First-principles data

crystal & symmetry & system & method & remark & result \\
\hline
rutile germanium dioxide & No. 136 & Ar$_\text{i}$ defect & HSE06 & the carriers may be the host's own; a lower state may be missing; the guest may have taken a host atom's site; the host's gap may be too narrow; this method missed its lab check & transition level (0/2+) above E$_{v}$ 2.20 eV; transition level (0/2+) below E$_{c}$ 1.58 eV \\
hexagonal lanthanum oxide & No. 164 & Zr$_\text{La}$–O$_\text{i}$, in its lowest form at each charge & DD-r2SCAN & not checked against measurements & transition level (1-/1+) above E$_{v}$ 2.31 eV; linear pressure coefficient of ε(+1/-1) − E$_{VBM}$ 14 meV/GPa; d[E$_{C}$ − ε(+1/-1)]/dP -11 meV/GPa \\
isolated rhenium adatom on an unsupported 2H-MoS$_{2}$ monolayer & - & - & r2SCAN+rVV10 + spin-orbit coupling & the same atoms are lower as another defect; such values missed their lab check & double donor level (1+/2+) above E$_{v}$ -0.80 eV; double donor level (1+/2+) below E$_{c}$ 2.53 eV; (+2/+1) transition level referenced to vacuum -6.92 eV; donor level (0/1+) above E$_{v}$ 0.52 eV; donor level (0/1+) below E$_{c}$ 1.21 eV; (+1/0) transition level referenced to vacuum -5.60 eV \\
2H-aluminum nitride & - & S$_\text{N}$–Si$_\text{Al}$, in its lowest form at each charge & DD-r2SCAN & the pair may not be bound; not checked against measurements & double donor level (1+/2+) above E$_{v}$ 4.68 eV; linear pressure coefficient of ε(+2/+1) − E$_{VBM}$ 7 meV/GPa; d[E$_{C}$ − ε(+2/+1)]/dP 36 meV/GPa \\
InGaZnO4 & P2/m & Hf on In's site next to interstitial O, with its cations ordered, on the In site with 6 O neighbours at a mean 2.19 Å, net spin 0 μB at charge +1 and 1 μB at charge 0, in a metastable form at charge +1 & r2SCAN & one charge is never the lowest (negative U); this method missed its lab check & donor level (0/1+) above E$_{v}$ 1.25 eV; donor level (0/1+) below E$_{c}$ 0.54 eV \\
YAG (YAG) & No. 230 & Ni$_\text{i}$ defect & HSE06 & a lower state may be missing; less sure for a partly filled d or f shell; the host's gap may be too narrow; this method missed its lab check & triple donor level (2+/3+) above E$_{v}$ 0.43 eV; triple donor level (2+/3+) below E$_{c}$ 5.85 eV; double donor level (1+/2+) above E$_{v}$ 3.20 eV; double donor level (1+/2+) below E$_{c}$ 3.08 eV; donor level (0/1+) above E$_{v}$ 4.46 eV; donor level (0/1+) below E$_{c}$ 1.82 eV \\
α-arsenic telluride & - & Li$_\text{As}$ defect, on the 4i site with 3 Te neighbours at a mean 2.67 Å & r2SCAN+rVV10 with HSE06 band edges & spin-orbit coupling matters here, and is left out; this method missed its lab check & transition level (2-/0) above E$_{v}$ 0.14 eV; transition level (2-/0) below E$_{c}$ 0.62 eV \\
monoclinic hafnium oxide & - & Sn$_\text{Hf}$–W$_\text{Hf}$, in its lowest form at each charge & HSE06 & its two charges lie on unlike sites or axes; not checked against measurements & donor level (0/1+) above E$_{v}$ 3.53 eV; linear pressure coefficient of ε(+1/0) − E$_{VBM}$ 7 meV/GPa; d[E$_{C}$ − ε(+1/0)]/dP -6 meV/GPa \\